DFT results

formula; symmetry; case; functional; result
SiGe₇; Cm; -; r2SCAN; "lattice constant a 14.82 angstrom; b lattice parameter 3.972 angstrom; unit-cell parameter c 6.880 angstrom; density 4.966 g/cm3; avg. NN distance r_NN 2.428 angstrom; interaxial angle β in the conventional cell 117.6 deg"
Cu2SnTe3; Imm2; +1% biaxial strain in the (010) plane; SevenNet-l3i5 (machine-learned potential); "strain energy per atom 1.228 meV/atom; avg. in-plane stress (+ = tension) 0.671 GPa"
RbCo₂Se₂ (rubidium cobalt selenide); I4/mmm; with the lattice vectors of CsCo₂Se₂; HSE06; net spin moment 1.00 μB per atom
VBSe; R3̄m; with the lattice vectors of NbBSe; r²SCAN+rVV10; "avg. NN distance r_NN 2.235 angstrom; average V-site bond length (9 nearest neighbors) 2.399 angstrom"